| Compound | Space group | Case | Theory | Remark | Result |
|---|---|---|---|---|---|
| AsNb3P3Ta | Cm, no. 8 | pressurized to 5 GPa | DFT (LDA) | - | density of states within about 0.2 eV of the Fermi energy 0.143 states/eV per atom |
| Mo5Ta3 | Imm2, no. 44 | - | DFT (r2SCAN) | - | density of states within about 0.2 eV of the Fermi energy 0.477 states/eV per atom |
| C2InV5 | Immm, no. 71 | - | HSEsol | - | density of states within about 0.2 eV of the Fermi energy 0.345 states/eV per atom |
| rock salt niobium carbide | - | sheared by +1.12% between the [110] and [001] axes | DFT (r2SCAN) | doubtful: the differences between the cells may be largely numerical noise or rounding | density of states within about 0.2 eV of the Fermi energy 0.353 states/eV per atom; average band velocity magnitude at EF 8.396 10⁵ m/s |
| TiCu2 | Cmcm | +0.75% uniaxial strain along [001] | DFT-PBEsol | - | density of states within about 0.2 eV of the Fermi energy 0.558 states/eV per atom; energy difference ΔE with respect to the unstrained lattice 0.529 meV/atom; σ (uniaxial, tension positive) 1.602 GPa |
| NbS4Se2Sn2 | C2/m, no. 12 | +1.5% biaxial strain in (001), no Poisson relaxation | TM | - | density of states within about 0.2 eV of the Fermi energy 0.273 states/eV per atom |
| IrY2Zn | P4/mmm, no. 123 | - | DFT-PBEsol | - | density of states within about 0.2 eV of the Fermi energy 0.621 states/eV per atom |
| CrB-type manganese monoboride | - | (001)-plane biaxial strain: +1% | hybrid DFT (HSE06) | - | density of states within about 0.2 eV of the Fermi energy 0.259 states/eV per atom; spin polarisation of the electronic states near the Fermi level -5.43 %; maximum spin magnetic moment on a single atom 2.694 μB |
| NiO2 (nickel dioxide) | I4_1/amd, no. 141 | - | DFT (LDA) | - | density of states within about 0.2 eV of the Fermi energy 0.756 states/eV per atom |
| MoPd8 | I4/mmm, no. 139 | (001)-plane biaxial strain: -1.5% | r2SCAN+SOC | doubtful: the average over energy may be far from the value at the Fermi level itself, and can even change the other way | density of states within about 0.2 eV of the Fermi energy 0.758 states/eV per atom |
| CuPPt5 | P4/mmm, no. 123 | - | r2SCAN-L | - | density of states within about 0.2 eV of the Fermi energy 0.750 states/eV per atom |
| Mo3Pd | Pm-3n, no. 223 | in the unit cell of Nb3Pd | DFT (r2SCAN) | - | density of states within about 0.2 eV of the Fermi energy 1.167 states/eV per atom; G_VRH 44.11 GPa; Hill Young's modulus EH 120.1 GPa; elastic stiffness constant C11 270.7 GPa; elastic stiffness constant C12 81.59 GPa; elastic stiffness constant C44 24.99 GPa |